First-principles data

r²SCAN gives monoclinic LaLu3Co2Sn5 (space group Cm) a calculated density of 9.010 g/cm3, an average nearest-neighbor distance ⟨dNN⟩ of 2.723 Å, a unit-cell parameter a of 13.45 Å, a length of lattice vector b of 4.424 Å, a c of 10.51 Å and a β (conventional cell) of 125.8 deg.
PBEsol predicts that monoclinic PdFe4Pt2 (space group Cm) has a calculated density of 13.05 g/cm3, an average nearest-neighbor distance ⟨dNN⟩ of 2.563 Å, a unit-cell parameter a of 8.904 Å, a length of lattice vector b of 2.683 Å, a c of 7.675 Å and a β (conventional cell) of 92.59 deg.
r²SCAN predicts that tetragonal CsRbAg2Br6 (space group I-4m2) has a calculated density of 4.748 g/cm3, an average nearest-neighbor distance ⟨dNN⟩ of 2.831 Å, a unit-cell parameter a of 7.610 Å, a c of 11.03 Å, a mean interatomic distance between rubidium and its 12 nearest neighbouring atoms of 3.840 Å and a mean interatomic distance between cesium and its 12 nearest neighbouring atoms of 3.840 Å.
HSE06 gives cubic K4Ba4Hg4BiSb3 (space group P-43m) a calculated density of 5.897 g/cm3, an average nearest-neighbor distance ⟨dNN⟩ of 3.613 Å, a unit-cell parameter a of 8.370 Å, a mean interatomic distance between bismuth and its 8 nearest neighbouring atoms of 3.644 Å and a mean interatomic distance between antimony and its 8 nearest neighbouring atoms of 3.618 Å.